| Crystal | Space group | System | Theory | Remark | Result |
|---|---|---|---|---|---|
| Ta4NiAl | I422 | on the lattice of Zr4NiAl | HSE06 | - | calculated electronic band gap 0.00 eV |
| Fr2K4I4BrCl | Cm, no. 8 | - | AM05 | doubtful: it includes the strain energy of another functional's geometry | mixing energy relative to FrK2I2Br and FrK2I2Cl in the Cm structure 0.826 meV per atom |